AlMe3 adsorbed on bare Si(100), with buckled dimers (p(2×2)) (coverage 0.85 per nm², reacted: split into AlC2H6 (on Si) and CH3 (on Si), 1 Al-C bond opened) was studied in r2SCAN+rVV10, where its net Bader charge on the adsorbate's original atoms equals 0.01 e and its vacuum level shift on adsorption equals -0.19 eV.

Within r2SCAN+rVV10, XeF2 on bare C54-phase TiSi2(001) (coverage 0.64 per nm², reacted: split into Xe (on Ti) and 2 × F (on Ti), 2 Xe-F bonds opened) (remark: the thin slab distorts; the surface is metastable, as it has a lower form) is found to have a net Bader charge on the adsorbate's original atoms of -1.33 e and a work function change on adsorption of 0.55 eV.